First-principles data

Task: estimate the PET-OMAD-S (machine-learned potential) result for MgCdPt2In2 in P-4m2 (under biaxial strain of -1% in the (001) plane).
Answer: lowest Γ-point phonon frequency excluding acoustic modes (imaginary reported as negative) 68.90 cm-1

Q: What does PET-OMat-S (machine-learned potential) give for InAl3PSb3 in R3m?
A: The lowest Γ-point phonon frequency excluding acoustic modes (imaginary reported as negative) is 51.62 cm-1.

Q: What does MACE-MPA-0 (machine-learned potential) give for L12 FePt3 in Pm-3m (remark: not the ground state)?
A: The lowest Γ-point phonon frequency excluding acoustic modes (imaginary reported as negative) is 116.2 cm-1.

Task: estimate the HSE12s result for TiPt3 in I4/mmm.
Answer: lowest Γ-point phonon frequency excluding acoustic modes (imaginary reported as negative) 104.2 cm-1